According to r2SCAN meta-GGA, niobium tungsten telluride (NbW3Te8) [No. 6] has an electronic DOS in a window of about ±0.4 eV centered on the Fermi energy of 0.314 states/eV per atom.
At the r2SCAN meta-GGA level, Al2Y2GeSi [No. 12] shows an electronic DOS in a window of about ±0.4 eV centered on the Fermi energy of 0.282 states/eV per atom.
According to WC, WCo [Pm-3m] has an electronic DOS in a window of about ±0.4 eV centered on the Fermi energy of 1.440 states/eV per atom and a maximum local spin moment of 1.081 μB.
According to DFT (PBE), Sn3As4 [P63/m] has an electronic DOS in a window of about ±0.4 eV centered on the Fermi energy of 0.300 states/eV per atom, a C11 of 40.56 GPa, a C12 of 22.90 GPa, a C13 of 20.03 GPa, a C33 of 58.50 GPa and a C44 of -1.00 GPa.